With DFT (r2SCAN), we obtain for lanthanum on the boron site (La<sub>B</sub>) in zinc blende BP (spin-1/2 defect with net charge +1, La in an off-center position) (remark: rough, as its electronic state depends on the k-points; rough, as an atom is too loosely held to be harmonic) a La–P stretching force constant for the 2 nearest P atoms among the neighbors of La and of its initial site of 12.5 eV/Å², a stretching constant k(La–P) for the 3rd nearest P among atoms neighboring La or its starting site of 11.3 eV/Å², a La–P bond-stretching force constant (4th closest P atom among the neighbours of La and of its original site) of 8.6 eV/Å² and a La–B stretching force constant for the nearest B among the neighbors of La and of its initial site of 3.1 eV/Å².